| Formula | Space group | Method | Remark | top zone-centre optical mode [cm^-1] |
|---|---|---|---|---|
| BiSc4S2 | Cmcm | r²SCAN | without LO-TO splitting | 390 |
| Al3Ca3N5 | P-1 | r²SCAN | without LO-TO splitting | 843 |
| Ga2Se5 | I4/m | r2SCAN+rVV10 | without LO-TO splitting | 292 |
| K2ZnF4 | I4/mmm | r²SCAN | without LO-TO splitting | 430 |
| Na3BS3 | C2/c | r²SCAN | without LO-TO splitting | 798 |
| Ga3YBaO7 | Cmm2 | r²SCAN | has imaginary modes; without LO-TO splitting | 812 |
| LaCsP4O12 | P21 | r²SCAN | without LO-TO splitting | 1335 |
| orthorhombic lithium hexafluoroferrate | - | r2SCAN+U | without LO-TO splitting | 616 |
| Mg2SbO6As | Cmcm | r²SCAN | without LO-TO splitting | 964 |
| Mn5SiB2 | I4/mcm | r²SCAN | without LO-TO splitting | 632 |
| Ca2RuO4 | Pbca | r²SCAN | without LO-TO splitting | 677 |
| La6Sb4O12Se3 | Fd-3m | r²SCAN | without LO-TO splitting | 654 |
| CuHg2BSe4 | I-4 | r²SCAN | without LO-TO splitting | 536 |
| La3As5O12 | I-43m | r²SCAN | has imaginary modes; without LO-TO splitting | 769 |
| UBa2Na2O2S4 | P-1 | r²SCAN | without LO-TO splitting | 680 |
| Co16Nb6Si7 G phase | - | r²SCAN | without LO-TO splitting | 484 |
| ZnMg2Te3 | Cc | r2SCAN+rVV10 | without LO-TO splitting | 270 |
| YSbO4 | P-1 | r²SCAN | without LO-TO splitting | 785 |
| InMgCuTe3 | Cm | r2SCAN+rVV10 | without LO-TO splitting | 265 |
| weberite-type AlNiAg2F7 | - | r2SCAN+U | has imaginary modes; without LO-TO splitting | 618 |
| calcium titanate | Cmcm | r²SCAN | has imaginary modes; without LO-TO splitting | 831 |
| BaSrHfZrO6 | P21 | r²SCAN | without LO-TO splitting | 810 |
| VTiCrSe4 | Cm | r²SCAN | without LO-TO splitting | 302 |
| VAg2BaS4 | I222 | r²SCAN | without LO-TO splitting | 420 |